DFT results

## beta1-trinickel silicide, (111) surface, 8.0 Å film
PBE results
electronic density of states near the Fermi level (within about 0.2 eV): 1.017 states/eV per atom

## Zr3MoC4 (space group C2/m)
r2SCAN+rVV10 results
electronic density of states near the Fermi level (within about 0.2 eV): 0.328 states/eV per atom

## CoFe (space group Cmmm, orthorhombic), (100) surface, 5.6 Å film
PBE results
electronic density of states near the Fermi level (within about 0.2 eV): 1.090 states/eV per atom
near-E_F spin polarization: -68.99 %
largest local spin magnetic moment μ_spin: 2.933 Bohr magnetons

## HfSeTe (space group P3m1, trigonal), 2D form, 1 layer
LDA+SOC results
electronic density of states near the Fermi level (within about 0.2 eV): 0.246 states/eV per atom

## Hg₂PBr (space group R3m, rhombohedral)
LDA results
electronic density of states near the Fermi level (within about 0.2 eV): 0.117 states/eV per atom

## AgInSn (space group P3m1)
LDA results
remark: doubtful
electronic density of states near the Fermi level (within about 0.2 eV): 0.357 states/eV per atom

## Mg₅Ge (space group R32, rhombohedral), (101̄0) surface, 4.7 Å film
PBE results
electronic density of states near the Fermi level (within about 0.2 eV): 0.546 states/eV per atom

## Ta₃Cu (space group Pm3̄m, cubic)
PBE results
electronic density of states near the Fermi level (within about 0.2 eV): 1.157 states/eV per atom
mean carrier speed at the Fermi energy: 3.805 10⁵ m/s